Simulation summary

Formula; Symmetry; System; Functional; Remark; Result
VPd4Ni3Ge4; P-4m2, #115; Al at the Ni position (Al_Ni) (site 3 of 3), 1 in 12; DFT-PBEsol; doubtful; total spin moment ms of the cell 5.993 μ_B
Sr4IrO6; R-3c, #167; Te at the Ir position (Te_Ir), 1 in 4; BEEF-vdW; -; "total spin moment ms of the cell 1 μ_B; largest on-site spin moment 0.341 μ_B"
Na2CdSiSe4; I-4, #82; vanadium at the Si position, 1 in 4; DFT-r2SCAN; -; "total spin moment ms of the cell 0.999 μ_B; largest on-site spin moment 1.099 μ_B"
CuSiO3; Pmma; Al substituting for Si, 25% Al; r2SCAN+rVV10; not the ground state; "total spin moment ms of the cell 3 μ_B; largest on-site spin moment 0.568 μ_B"
KFeMo2O8; P-3m1; neutral O vacancy (1-fold site), 36-atom cell; vdW-DF2; doubtful; "total spin moment ms of the cell 13 μ_B; largest on-site spin moment 3.822 μ_B"
Ruddlesden-Popper Ba2SnO4; -; C at the O position (C_O) (next to 1 Sn), 25% C; WC; -; "total spin moment ms of the cell 2 μ_B; largest on-site spin moment 1.741 μ_B"
YC3O6H3; R3m, #160; N at the O position (N_O) (2-fold site), 1 in 12; TASK; -; "total spin moment ms of the cell 1 μ_B; largest on-site spin moment 0.655 μ_B"
delafossite CuAlO2; R-3m, #166; Fe at the Al position (Fe_Al), 1 in 16; DFT-PBEsol; -; "total spin moment ms of the cell 5 μ_B; largest on-site spin moment 3.811 μ_B"